Calculated properties

dissociation step *CH2CH → *CH2 + *CH on the (0001) facet of Ru
functional: optB88-vdW//rev-vdW-DF2
remark: the same calculation in rev-vdW-DF2 missed its lab check
E_a from the adsorbed reactant: 0.98 eV